We ran DFT-PBEsol on tetragonal TlAlSb₂ (P4̄m2) (+3% [100]/[001] shear strain) and found that its strain-induced change in total energy is 2.405 meV atom⁻¹ and its shear component of the stress tensor is 0.790 GPa.

We ran PET-OMAD-S (machine-learned potential) on orthorhombic Pd₃Cu (Cmmm) (under biaxial strain of +1.6% in the (001) plane, other dimensions fixed) and found that its strain-induced change in total energy is 8.338 meV atom⁻¹ and its average in-plane stress (σxx + σyy)/2 (tensile > 0) is 5.827 GPa.